Simulation summary

## SnNbTiC (P63mc)
DFT-r2SCAN results
atomic volume: 15.3 Å³ per atom

## GaCu3Ca2 (Cm)
DFT-PBEsol results
remark: without LO-TO splitting
highest Γ-point phonon frequency: 219 cm-1

## Li2Ta2SeS3 (P3m1)
DFT-PBEsol results
elastic constant C13: 41.20 GPa
elastic constant C33: 130.3 GPa
elastic constant C44: 50.99 GPa
Poisson's ratio (Hill): 0.214
aggregate compressional wave velocity VP: 4.841 km s⁻¹
polycrystalline transverse sound velocity: 2.921 km s⁻¹

## Sn2Ir2Mg (P-3m1), +1.5% (11-20) biaxial strain
DFT-PBEsol results
remark: without LO-TO splitting
highest Γ-point phonon frequency: 303 cm-1

## Zr2NbRh (P4/mmm)
DFT-PBEsol results
remark: doubtful: the cell is unstable against strain in DFT
elastic constant C11: 172.7 GPa
elastic constant C12: 188.7 GPa
elastic constant C13: 113.2 GPa
elastic constant C33: 207.8 GPa
elastic constant C44: 62.31 GPa

## MgSc2Se4 (magnesium scandium selenide) (R-3m)
DFT (LDA) results
remark: without LO-TO splitting
highest Γ-point phonon frequency: 357 cm-1

## Ag2ZnSiSSe3 (Cm), -2.4% biaxial strain in the (100) plane
DD-r2SCANH results
theoretical bandgap energy: 1.92 eV

## Nb5Ti (Cmmm), at a pressure of 10 GPa
DFT-PBEsol results
remark: without LO-TO splitting
highest Γ-point phonon frequency: 242 cm-1

## Bi3Zn2Ca2Ba2As (Cm)
MACE-MPA-0+D3(BJ) (machine-learned potential) results
polycrystalline transverse sound velocity: 1.635 km s⁻¹
Debye characteristic temperature from elastic data: 173.8 K

## Zn2Hg3Se2Te3 (R3m)
PET-OMat-S (machine-learned potential) results
shear modulus (VRH average): 15.83 GPa
E_Hill: 41.83 GPa
elastic constant C11: 61.60 GPa
elastic constant C12: 26.71 GPa
elastic constant C13: 25.12 GPa
elastic constant C33: 75.18 GPa

## ZnTe (zinc telluride), +2.25% shear deformation between [001] and [110]
DFT-PBEsol results
theoretical bandgap energy: 1.16 eV
experiment: unstrained ZnTe (F-43m): band gap 2.26 eV (298 K)

## GaInNb4 (C2/m)
MS-B86bl results
DOS near EF (about ±0.2 eV): 0.943 states/eV per atom

## GaInBP3 (P3m1)
MACE-MPA-0 (machine-learned potential) results
lowest zone-centre optic mode frequency (negative when imaginary): 62.11 cm-1

## Mg2CdSTe2 (C222)
vdW-DF results
lowest zone-centre optic mode frequency (negative when imaginary): 37.15 cm-1

## AgGaSSe (C2/m)
r2SCAN+rVV10 results
atomic volume: 23.2 Å³ per atom

## InCoMn2 (F-43m), -1.5% (111) biaxial strain
HISS results
remark: not the ground state; doubtful
atomic volume: 17.2 Å³ per atom

## MgCsSbBr6 (P312), at a pressure of 1.5 GPa
HISS results
theoretical direct band gap: 3.996 eV

## YGe2NbO8 (I-4)
DFT-PBEsol results
bulk modulus B: 205 GPa

## 4H-stannic sulfide, at a pressure of 1.5 GPa
r2SCAN+rVV10 results
atomic volume: 22.1 Å³ per atom

## In4S2Te3Se (P1)
DD-RSH-CAM results
theoretical direct band gap: 2.141 eV

## Ge5Si (I-4m2)
SOGGA results
atomic volume: 22.0 Å³ per atom

## SnGaNaS4 (I-4)
DFT-r2SCAN results
lowest zone-centre optic mode frequency (negative when imaginary): 85.30 cm-1
average ε∞: 4.545
long-wavelength index of refraction (isotropic average): 2.132
birefringence Δn (ne − no): 0.005

## AuTa (P4/mmm)
DFT-PBEsol results
DOS near EF (about ±0.2 eV): 0.691 states/eV per atom
⟨vF⟩: 6.150 10⁵ m/s

## InAsS4 (I-4)
DD-r2SCANH results
theoretical direct band gap: 3.848 eV